Calculated properties

The complex formed by a substitutional sulfur impurity at the oxygen site and fluorine at an interstitial site in monoclinic hafnium oxide in P21/c, No. 14 (charge +1, on the O site with 3 Hf at 2.04 to 2.14 Å, atom: Hf with 6 O at 2.07 to 2.23 Å, 1 F at 2.16 Å and 1 S at 2.93 Å, 2.2 Å from the defect) was studied in r²SCAN, where its Hf Bader charge q (ground state) equals 2.66 e and its Bader charge difference Δq of Hf (defective minus pristine crystal) equals 0.01 e.